When a substitutional Cd impurity at the Au site in La2Ni4AuSb3 in No. 115 (1/4 substitution) is calculated with WC (remark: doubtful: it includes the strain energy of another functional's geometry), the ΔE_sub is 0.3 eV. We ran HSE06 on a neutral S-on-Mo antisite in TiMoSTe3 in P3m1 (54-atom cell) (remark: doubtful) and found that its calculated widest band gap in the vicinity of the Fermi level is 0.265 eV, its calculated electronic gap between occupied and empty levels is 0.265 eV and its M_tot per cell is 0.000 μB.